[CCSD(T)//ωB97X-D3(BJ)] the gas-phase abstraction B(CH3)3 + O → B(CH2)(CH3)2 + OH (remark: the same calculation in ωB97M-V missed its lab check on activation energies): activation enthalpy ΔH‡ at 298 K for the triplet pathway from isolated reactants = 25.1 kJ/mol
[HSE06 hybrid DFT] 4H-SiC, complex of a substitutional N impurity at the C site and a substitutional Mg impurity at the Si site, 4H polytype, charge +1, spin 1, on the hexagonal site of C and the quasi-cubic site of Si, about Cs symmetry, nucleus: C with 4 Si at 1.88 to 1.90 Å, 2.9 Å from the atom with the most spin, mean of 2 alike: ¹³C Fermi contact term a = 4.98 MHz, dipolar part of the ¹³C hyperfine interaction, (A∥ − A_iso)/2 = 3.07 MHz, integrated spin magnetization in the atom's Voronoi volume = 0.056 electrons, s contribution to the site's PAW-sphere spin magnetisation = 0.003 electrons, p contribution to the site's PAW-sphere spin magnetisation = 0.034 electrons
[harmonic transition-state theory on optB88-vdW//rev-vdW-DF2] the reaction Ru(dmpd)2* + O* → Ru(CH3C(CH2)CC(CH2)CH3)(dmpd)* + OH* on Ru(10-11), dmpd: 2,4-dimethylpentadienyl (remark: the same calculation in rev-vdW-DF2 missed its lab check on barriers): log10(kf/s⁻¹) at 200 °C, per site at unit coverages = 4.5, log10(kf/s⁻¹) at 300 °C, per site at unit coverages = 6.0, log10(kf/s⁻¹) at 400 °C, per site at unit coverages = 7.1
[r2SCAN ΔSCF] amorphous Ga-Zn oxide (Ga:Zn = 1:5), Zn atom (with a share of the trapped electrons; neighbours O at 1.99, 2.00 and 2.12 Å; nearest metal Ga at 2.43 Å; 2.71 Å from the defect) at interstitial H (charge -1; as a hydroxyl; nearest metals Zn at 2.4 Å, Zn at 2.6 Å, Zn at 2.7 Å, Zn at 2.7 Å and Zn at 2.7 Å) (remark: not checked against measurements; a learned potential made the glass; metals trap two of the electrons, and in HSE06 such forms are almost never as stable as charge +1; includes a lasting rearrangement of the glass; without the cell's charged background, about 0.2 eV higher per unit of positive charge): Zn 2p core-level shift (CLS) from the mean Zn binding energy in the pristine film = -0.05 eV
[ωB97M-V//ωB97X-D3(BJ)] gas-phase abstraction pathway from Ta(CH3)3Cl2 + CH3 to Ta(CH3)3Cl + CH3Cl (remark: this method missed its lab check on activation energies; strong spin-orbit coupling is left out): Δ‡H at 298 K (doublet PES, referenced to separated reactants) = 85.9 kJ/mol
[r2SCAN on HSE06 geometries] GaN, complex of a substitutional P impurity at the N site and a substitutional Fe impurity at the Ga site, charge -1, spin 2, about Cs symmetry, nucleus: Ga with 4 N at 1.91 to 1.96 Å, 3.14 Å from the atom with the most spin, mean of 2 alike: ⁶⁹Ga quadrupole coupling constant = -11.7 MHz, integrated spin magnetization in the atom's Voronoi volume = 0.009 electrons
[a mean-field microkinetic model on optB88-vdW//rev-vdW-DF2 (worse than guessing on published processes)] thermal ALD of MoSi2 on Mo/Si-terminated tetragonal MoSi2(110) from Mo(CO)6, then SiHCl3, then H2, doses: 10 Pa for 2 s then 100 Pa for 10 s then 100 Pa for 10 s, with 5 s purges (remark: this model missed its lab check; growth from the precursor alone may be false; the model has no sink for the precursor's carbon, so any that stays limits growth; some by-products' volatility is assumed; no growth of MoSi2, with solid SiO2 favoured; that may be false, as this functional puts deposition too far uphill): net per-cycle Mo growth at 100 °C = 0.00 atoms/nm², net per-cycle Si growth at 100 °C = 0.00 atoms/nm², net per-cycle Mo growth at 200 °C = 0.15 atoms/nm², net per-cycle Si growth at 200 °C = 0.29 atoms/nm²
[r2SCAN meta-GGA] AlN, complex of an Al-site vacancy and a substitutional B impurity at the Al site, q = -3, point group C1 (remark: the structure may be metastable in r2SCAN): defect bond length d_B-N (shortest) = 1.503 Å, net integrated spin magnetization = 0 Bohr magnetons